Computed values

compound  space group  system  theory  remark  CBM effective mass [mₑ]
InSi2TaO8  I-4m2  -  revTPSS  -  1.41
Cd2 Se3 Zn1  I-4m2, no. 119  -3% (001) biaxial strain, out-of-plane dimension fixed  PBE  -  0.07
Bi1 Sb1 Se1 Te2  -  freestanding sheet, uniaxial ΔL/L0 = +4.5% along the in-plane direction orthogonal to a shortest lattice vector  PBE+D3(BJ)  -  0.10
ordered Sn0.5Si0.5O2  P2, no. 3  -  AM05  -  0.49
ordered ScGa0.5Al0.5O3  P-6m2, no. 187  at 16 GPa  LDA  -  0.63
ordered Cd0.5Zn0.5Te  P-4m2, no. 115  -  r2SCAN  -  0.10
AlB5N3P3  Cm  -  r2SCAN  -  0.52
Ge7 Si6 Sn1  R3, no. 146  +1.6% equibiaxial strain in (0001)  rVV10  doubtful: the gap is so narrow that the bands may be inverted  0.13
In8Se7S  Pm  -  LDA  doubtful: the gap is so narrow that the bands may be inverted  0.06
Ca1 Lu1 Na3 Se4  P-43m, no. 215  -  PBE  -  0.32
lead(II) zirconate  Pm-3m, no. 221  constrained to the PbTiO3 lattice  PBEsol  -  0.24
MgSO4  Cmcm  -1.5% uniaxial strain along [010]  r2SCAN  -  0.49
Ge1 S4 Sb2  R3m, no. 160  under uniaxial strain of +1% in the [0001] direction, other dimensions fixed  LDA  doubtful: the gap is so narrow that the bands may be inverted  0.17
ordered Mg0.5Zn0.5Te0.25Se0.75  Fmm2, no. 42  -  PBE+D3(BJ)  -  0.14
Ga5AlAs6  P-4m2  at 6 GPa  MS2  doubtful  0.31
AgCu2Br3  Cmcm  -  PBEsol  -  0.28